Computed values

crystal & system & theory & remark & initial-state O 1s core-level shift (CLS) from the mean O binding energy in the defect-free film [eV] & change in the atom's initial-state O 1s binding energy on introducing the defect [eV] \\
\hline
gallium zinc oxide (amorphous, 1 Ga per 1 Zn) & O atom (bonded to 2 Ga and 1 Zn; 3.96 Å from the defect) at interstitial H (charge -1; as H on metal; nearest metals Zn at 1.7 Å, Zn at 1.7 Å, Ga at 3.1 Å, Ga at 3.2 Å and Ga at 3.4 Å) & r²SCAN & not checked against measurements; a learned potential made the glass; usually not the lowest form at this charge; without the cell's charged background, about 0.2 eV higher per unit of positive charge; with the core hole its sign may differ & 0.08 & -0.03 \\
amorphous In-Zn oxide (In:Zn = 1:2) & O atom (bonded to 2 In and 2 Zn; to 1 In and 2 Zn without the defect; 3.96 Å from the defect) at an O vacancy (charge +2; the missing O was bonded to 1 In and 3 Zn; nearest metals Zn at 2.0 Å, Zn at 2.1 Å, Zn at 2.5 Å, In at 2.8 Å and In at 2.9 Å) & r²SCAN & not checked against measurements; a learned potential made the glass; includes a lasting rearrangement of the glass; without the cell's charged background, about 0.2 eV higher per unit of positive charge; with the core hole its sign may differ & -0.01 & 0.36 \\
indium gallium oxide (amorphous, 2 In per 1 Ga) & O atom (bonded to 2 In and 1 Ga; to 3 In and 1 Ga without the defect; 2.72 Å from the defect) at an O vacancy (charge 0; the missing O was bonded to 1 In and 2 Ga; nearest metals In at 1.5 Å, Ga at 1.9 Å, In at 3.2 Å, Ga at 3.2 Å and Ga at 3.4 Å) & r²SCAN & not checked against measurements; a learned potential made the glass; includes a lasting rearrangement of the glass; with the core hole its sign may differ & -0.19 & -0.09 \\
amorphous In-Zn oxide (In:Zn = 2:1) & O atom (bonded to 4 In and 1 Zn; to 3 In and 1 Zn without the defect; 3.40 Å from the defect) at an O vacancy holding one H (charge -1; as H on metal; the missing O was bonded to 3 In and 1 Zn; nearest metals In at 1.8 Å, In at 2.3 Å, Zn at 2.7 Å, In at 3.7 Å and In at 3.8 Å) & r²SCAN & not checked against measurements; a learned potential made the glass; it may ionize in a larger cell; metals trap two of the electrons, and in HSE06 such forms are almost never as stable as charge +1; without the cell's charged background, about 0.2 eV higher per unit of positive charge; with the core hole its sign may differ & 0.34 & 0.18 \\